Q: What does revPBE+D3(BJ) give for copper incorporated on the zinc sublattice (CuZn) in rhombohedral MgO6Sn2Zn [R3, #146] (1-in-4 replacement) (remark: doubtful: it includes the strain energy of another functional's geometry)?
A: The ΔE_sub is 2.48 eV.

Task: estimate the PET-OMat-S (machine-learned potential) result for arsenic incorporated on the sulfur sublattice (AsS) in rhombohedral LuNaS2 [R-3m, #166] (1-in-14 replacement).
Answer: ΔE_sub 3.04 eV

Q: What does PET-OMat-S (machine-learned potential) give for chromium incorporated on the rhenium sublattice (CrRe) in cubic MgReTaZn [F-43m, #216] (1-in-8 replacement)?
A: The ΔE_sub is 1.01 eV.

Task: estimate the DFT-PBE result for Cl substituting for N in Hf3AlN [Cmcm] (1 in 6) (remark: doubtful: it includes the strain energy of another functional's geometry).
Answer: ΔE_sub 3.42 eV

Task: estimate the DFT-PBEsol result for nickel incorporated on the lithium sublattice (NiLi) in hexagonal LiPt2Sn [P6_3/mmc, #194] (1-in-8 replacement) (remark: doubtful: it includes the strain energy of another functional's geometry).
Answer: ΔE_sub 1.53 eV

Q: What does PET-OMAD-S (machine-learned potential) give for yttrium incorporated on the zirconium sublattice (YZr) in rhombohedral C2HfZr [R-3m, #166] (+1% biaxial strain in the (0001) plane (cubic {111}), 1 in 8 substituted)?
A: The ΔE_sub is 1.84 eV.

Task: estimate the DFT-PBE result for P substituting for O (site 2 of 6) in MgZn5O6 [P3m1] (1 in 18).
Answer: ΔE_sub 4.50 eV

Q: What does PBE+D3(BJ) give for Se substituting for P (site 2 of 3) in Zn3PbSn2P6 [P-4m2] (1 in 12) (remark: doubtful: it includes the strain energy of another functional's geometry)?
A: The ΔE_sub is 0.02 eV.

Q: What does DFT (LDA) give for In substituting for Ga in CuPt-ordered GaAlAs2 [R3m] (1 in 7) (remark: doubtful: it includes the strain energy of another functional's geometry)?
A: The ΔE_sub is 0.32 eV.

Q: What does DFT-PBEsol give for Bi substituting for Se (next to 3 Mo) in WMoSe2Te2 [P3m1] (1 in 8) (remark: doubtful: it includes the strain energy of another functional's geometry)?
A: The ΔE_sub is 2.04 eV.

Q: What does PET-MAD-S 1.6+D3(BJ) (machine-learned potential) give for phosphorus incorporated on the tellurium sublattice (PTe) (site 4 of 6) in monoclinic BiSb3Te6 [Cm, #8] (1-in-18 replacement)?
A: The ΔE_sub is 0.92 eV.

Q: What does DFT-PBE give for zirconium incorporated on the titanium sublattice (ZrTi) (site 2 of 2) in rhombohedral C4Ti3W [R-3m, #166] (1-in-12 replacement)?
A: The ΔE_sub is 0.50 eV.

Task: estimate the PBEsol+D3 result for Ag substituting for Sr in SrMgSe2 [R-3m] (under -1.5% of biaxial strain in the (0001) plane ({111} on the underlying cubic axes), 1 in 7) (remark: doubtful: it includes the strain energy of another functional's geometry).
Answer: ΔE_sub 4.63 eV

Q: What does SevenNet-l3i5+D3(BJ) (machine-learned potential) give for sulfur incorporated on the nitrogen sublattice (SN) in sinoite (N2OSi2) (1-in-12 replacement)?
A: The ΔE_sub is 3.53 eV.

Q: What does AM05 give for zinc incorporated on the platinum sublattice (ZnPt) in C15 CaPt2 [Fd-3m, #227] (1-in-16 replacement) (remark: doubtful: it includes the strain energy of another functional's geometry)?
A: The ΔE_sub is 0.14 eV.

Task: estimate the revTPSS result for carbon incorporated on the nitrogen sublattice (CN) (site 1 of 2) in β-N4Si3 (1-in-16 replacement) (remark: doubtful: it includes the strain energy of another functional's geometry).
Answer: ΔE_sub 3.31 eV

Q: What does DFT-PBE give for Mg substituting for In (next to 1 As and 3 P) in In6P5As [C222] (1 in 12)?
A: The ΔE_sub is 0.12 eV.

Q: What does SevenNet-l3i5 (machine-learned potential) give for aluminum incorporated on the copper sublattice (AlCu) in orthorhombic CaCu2O3 [Pmmn, #59] (1-in-8 replacement)?
A: The ΔE_sub is -4.66 eV.

Task: estimate the MACE-MPA-0 (machine-learned potential) result for bismuth incorporated on the titanium sublattice (BiTi) in trigonal MoS3SeTi [P3m1, #156] (1-in-4 replacement) (remark: doubtful: it includes the strain energy of another functional's geometry).
Answer: ΔE_sub 4.32 eV

Q: What does rev-vdW-DF2 give for Se substituting for S in 2H-TaS2 [P63/mmc] (1 in 16) (remark: doubtful: it includes the strain energy of another functional's geometry)?
A: The ΔE_sub is 0.67 eV.

Task: estimate the DFT-r2SCAN result for carbon incorporated on the nitrogen sublattice (CN) in hexagonal MoN [P6_3/mmc, #194] (1-in-16 replacement).
Answer: ΔE_sub 0.34 eV

Q: What does PET-MAD-S 1.6+D3(BJ) (machine-learned potential) give for chlorine incorporated on the tellurium sublattice (ClTe) in trigonal MoS3TeW [P3m1, #156] (1-in-4 replacement)?
A: The ΔE_sub is -0.81 eV.

Task: estimate the MACE-MPA-0 (machine-learned potential) result for silver incorporated on the platinum sublattice (AgPt) in tetragonal PdPtSi [I-4m2, #119] (1-in-8 replacement) (remark: doubtful).
Answer: ΔE_sub 1.79 eV

Task: estimate the DFT-r2SCAN result for Pt substituting for Rh in Ru3RhAl4 [Im-3m] (1 in 4).
Answer: ΔE_sub -0.38 eV